First-principles data

- intermetallic Ni₃ZnAg₂Cu₉ (Cm): HSE06 near-Fermi-level density of states (DOS, window half-width ≈ 0.4 eV) 0.340 states/eV per atom
- In3GaTeSe2S (Cm), Cm order with 50% unlike pairs: rev-vdW-DF2 average electron effective mass 0.08 mₑ
- intermetallic RuPt₆Ni (P4/mmm), constrained to the RuIr₆Ni lattice: PBEsol (remark: doubtful) magnetic moment 0.08 Bohr magnetons per atom
- GeHgO₆Te (P312): SevenNet-l3i5 (machine-learned potential) bulk modulus B 107 GPa